DFT results

formula, symmetry, case, method, remark, result
rubidium lanthanum selenide (RbLaSe4), "P4/nbm, no. 125", 300 K, r2SCAN+rVV10, -, "κL,a 1.7 W/mK; b-axis lattice thermal conductivity 1.7 W/mK; lattice thermal conductivity along [001] 0.79 W/mK"
barium phosphide (BaP), "Pbca, no. 61", 600 K, r2SCAN+rVV10, -, lattice heat conductivity 1.2 W/mK; lattice thermal conductivity κl in the absence of isotopic disorder 1.2 W/mK; κ_lat (grain size 100 nm) 0.99 W/mK; lattice component of thermal diffusivity 0.95 mm²/s; ρc_v 1.26 MJ/(m³ K); heat-capacity-weighted mean anharmonic linewidth relative to frequency (%) 5.5
PbBiO2Cl, Cmcm, at 300 K, r2SCAN, -, lattice heat conductivity 2.7 W/mK; lattice thermal conductivity κl in the absence of isotopic disorder 2.7 W/mK; κ_lat (grain size 100 nm) 2.3 W/mK; lattice component of thermal diffusivity 1.4 mm²/s; ρc_v 1.87 MJ/(m³ K); heat-capacity-weighted mean anharmonic linewidth relative to frequency (%) 3.8
hexagonal molybdenum monophosphide, -, 600 K, r2SCAN, "metallic, and in good metals electrons carry most of the heat; by r2SCAN, their part is 66 W/(m K) at 300 K; the lattice part leaves out scattering by electrons, so may be too high", lattice heat conductivity 24 W/mK; lattice thermal conductivity κl in the absence of isotopic disorder 25 W/mK; κ_lat (grain size 100 nm) 15 W/mK; lattice component of thermal diffusivity 8.6 mm²/s; ρc_v 2.75 MJ/(m³ K); heat-capacity-weighted mean anharmonic linewidth relative to frequency (%) 0.76
Tb4N2Se3, "C2/m, no. 12", 600 K, r2SCAN, -, "κL,a 1.9 W/mK; b-axis lattice thermal conductivity 3.3 W/mK; lattice thermal conductivity along [001] 2.1 W/mK"
BaCuPO4F, "P2_12_12_1, no. 19", 600 K, r2SCAN, -, lattice heat conductivity 1.1 W/mK; lattice thermal conductivity κl in the absence of isotopic disorder 1.1 W/mK; κ_lat (grain size 100 nm) 1.0 W/mK; lattice component of thermal diffusivity 0.39 mm²/s; ρc_v 2.86 MJ/(m³ K); heat-capacity-weighted mean anharmonic linewidth relative to frequency (%) 6.8
Al2SeO6, Pnnm, at 600 K, r2SCAN, -, lattice heat conductivity 11 W/mK; lattice thermal conductivity κl in the absence of isotopic disorder 11 W/mK; κ_lat (grain size 100 nm) 8.3 W/mK; lattice component of thermal diffusivity 2.9 mm²/s; ρc_v 3.88 MJ/(m³ K); heat-capacity-weighted mean anharmonic linewidth relative to frequency (%) 1.8
lithium tetrathiophosphate (Li3PS4), "Pmn2_1, no. 31", 300 K, r2SCAN, -, lattice heat conductivity 4.6 W/mK; lattice thermal conductivity κl in the absence of isotopic disorder 4.6 W/mK; κ_lat (grain size 100 nm) 2.9 W/mK; lattice component of thermal diffusivity 2.6 mm²/s; ρc_v 1.75 MJ/(m³ K); heat-capacity-weighted mean anharmonic linewidth relative to frequency (%) 2.0